Mn<sub>3</sub>Pt<sub>5</sub> [P2/m] was studied in HSE06, where its magnetic moment equals 0.00 μB/atom.

TiCo [Pm-3m] was studied in PBEsol+SOC, where its mean density of states in a window of roughly ±0.2 eV centred on E<sub>F</sub> equals 1.171 states/eV per atom, its maximum spin magnetic moment on a single atom equals 0.691 μ_B and its highest atom-resolved orbital moment m<sub>L</sub> in absolute value equals 0.026 μ_B.

Within r2SCAN, Ag2HgSiSe2Te2 [Cm] (Cm order with 50% unlike pairs) is found to have a crystallographic density D<sub>x</sub> of 6.215 g/cm³, a mean nearest-neighbor separation of 2.500 Å, a cell length a of 12.26 Å, a lattice parameter b of 8.659 Å, a lattice constant c of 8.633 Å and a β (conventional cell) of 90.02 degrees.

Within r2SCAN, Ag<sub>3</sub>P<sub>11</sub> [Cm] ((001)-plane biaxial strain: -3%) is found to have a longest center-to-vertex distance in the Ag coordination polyhedron of 2.563 Å and a lattice strain perpendicular to the (001) planes of 2.668 %.